Simulation summary

compound	symmetry	case	functional	remark	formation energy relative to the most stable B site in the extreme Si-rich limit, where a native defect has zero formation energy [eV]
Si2 Ta1	#180	B in an interstitial position (B_i)	RPBE	not checked against measurements	0.58
Si2 W1	#139	B at the Si position (B_Si)	r2SCAN	not checked against measurements	0.65